First-principles data

Within r2SCAN, a Ga atom (bonded to 4 O at 1.80 to 1.94 Å) in amorphous Ga-Zn oxide (Ga:Zn = 5:1) (defect-free, quenched sample 8) (remark: such values missed their lab check; a learned potential made the glass) is found to have a nuclear quadrupole coupling constant C_Q of ⁷¹Ga of 17.7 MHz and an EFG tensor asymmetry of 0.72. A Ga atom (bonded to 4 O; 3.82 Å from the defect) at interstitial H (charge +1; as a hydroxyl; nearest metals Zn at 2.3 Å, Ga at 2.6 Å, Ga at 2.6 Å, Zn at 2.6 Å and Zn at 2.7 Å) in amorphous Ga-Zn oxide (Ga:Zn = 1:1) was studied in r2SCAN (remark: such values missed their lab check; a learned potential made the glass), where its nuclear quadrupole coupling constant C_Q of ⁷¹Ga equals -22.2 MHz and its EFG tensor asymmetry equals 0.27.